Simulation summary

Q: What does r2SCAN+U give for NiMn$_2$O$_6$ (space group Pnnm)?
A: The formation energy is -1.40 eV per atom.

Task: estimate the r2SCAN meta-GGA result for the (21-31) surface of ScNi5 (space group P6/mmm).
Answer: work function 4.36 eV